Calculated properties

HSE06 run on wurtzite zinc(II) oxide, shear strain of +5.4% between the [1-100] and [11-20] directions finished: calculated smallest valence-to-conduction band gap at the same k-point = 2.428 eV; vs experiment: unstrained ZnO (P63mc): band gap = 3.37 eV (300 K)
evGW0@r2SCAN run on BeZn₄Se₂Te₃ in Cm, external pressure of 3 GPa finished: calculated smallest valence-to-conduction band gap at the same k-point = 2.809 eV
DD-RSH-CAM run on CuIrSiS₄ in Imma, same cell size and shape as CuIrGeS₄ finished: calculated smallest valence-to-conduction band gap at the same k-point = 2.239 eV
r2SCAN run on Cd₃SSe₂ in P3m1 finished: calculated smallest valence-to-conduction band gap at the same k-point = 1.071 eV